Calculated properties

Q: What does DD-PBE0 on HSE06 geometries give for an Ir_{Hf} center in monoclinic hafnia (P21/c, monoclinic) (charge -2, spin 1/2, about C1 symmetry) (remark: this charge is never the stable one)?
A: The net spin on all the Hf atoms is 0.00 electrons, the net spin on all the Ir atoms is 0.82 electrons and the net spin on all the O atoms is 0.18 electrons.